{"compound": "hexagonal In₄Co₂Sc₃", "space_group": "No. 174", "system": "Mn substituting for Co (6-fold site), 1 in 6", "method": "MACE-MPA-0 (machine-learned potential)", "substitution energy [eV]": 0.43}
{"compound": "orthorhombic AlGa₇As₈", "space_group": "No. 42", "system": "Zn substituting for Ga (site 2 of 3), 1 in 14", "method": "PET-OMAD-S (machine-learned potential)", "substitution energy [eV]": 0.51}
{"compound": "orthorhombic SnCa₂O₄", "space_group": "No. 55", "system": "Pb substituting for Sn, 1 in 4", "method": "r²SCAN+rVV10", "substitution energy [eV]": 2.65}
{"compound": "orthorhombic Ga₄AgSr₂Ge₃", "space_group": "No. 21", "system": "In substituting for Ga (site 2 of 3), 1 in 12", "method": "PET-OMat-S (machine-learned potential)", "substitution energy [eV]": 0.28}
{"compound": "monoclinic Ni₇RhYMg₃", "space_group": "No. 8", "system": "Cd substituting for Mg (next to 1 Mg, 9 Ni, 3 Rh and 3 Y), 1 in 9", "method": "SCAN+rVV10", "remark": "doubtful: it includes the strain energy of another functional's geometry", "substitution energy [eV]": 0.63}
{"compound": "spinel Ni₂GeO₄", "system": "Se substituting for Ge, 1 in 8", "method": "DFT-PBEsol", "substitution energy [eV]": 4.04}
{"compound": "RbCuTe3", "space_group": "C2/c", "system": "Cd substituting for Cu, 1 in 6", "method": "rev-vdW-DF2", "remark": "doubtful: it includes the strain energy of another functional's geometry", "substitution energy [eV]": -0.31}
{"compound": "hexagonal In₉Rh₂Ba", "space_group": "No. 191", "system": "Ag substituting for Rh, 1 in 4", "method": "DFT (r2SCAN)", "substitution energy [eV]": 2.24}